Computed values

optB88-vdW predicts that HfTiN2Cl2 (P21/m) has a formation energy of -2.0 eV/atom.
rVV10 gives the point defect N<sub>C</sub> (site 3 of 5) in Si<sub>6</sub>C<sub>5</sub>Ge (P1) (1 in 10) a density of states within about 0.4 eV of the Fermi energy of 0.123 states/eV per atom.
r²SCAN predicts that InBN2 (Cm) has a mean In–neighbor distance (4 nearest neighbors) of 2.161 Å.
r²SCAN gives the point defect V<sub>Ge</sub><sup>×</sup> in C54 titanium digermanide (36-atom cell, Ge-rich) an E<sub>f</sub> of 1.4 eV.
GGA-PBE predicts that a (110)-oriented film of boron phosphide (BP) (about 10 Å thick) has a CBM depth below vacuum of 4.9 eV.
r2SCAN+D3(BJ) gives a 2D sheet of SnPtS<sub>4</sub> (C2/m) (2 layers) a mean NN distance of 2.422 Å, a thickness t measured between outermost atomic centres of 8.497 Å and a mean interlayer spacing ⟨d⟩ of 5.694 Å.
PBE0@PBE gives the point defect N<sub>O</sub> (next to 2 Ge and 1 Si) in ordered Ge<sub>0.5</sub>Si<sub>0.5</sub>O<sub>2</sub> (Cmmm) (under -1% of biaxial strain in the (001) plane ({001} on the underlying tetragonal axes), 6.25% N) a calculated electronic gap between occupied and empty levels of 3.245 eV, a total spin magnetic moment of the cell of 1 μB and a maximum atom-resolved spin moment of 0.283 μB.
GGA-PBEsol predicts that ordered Na<sub>0.5</sub>Li<sub>0.5</sub>YSe<sub>2</sub> (0 1 0) (C2/m) (4.1 Å film) has a mean NN distance of 2.639 Å, a slab thickness between the outermost nuclei of 2.800 Å and a shortest nearest-neighbor distance of 2.536 Å.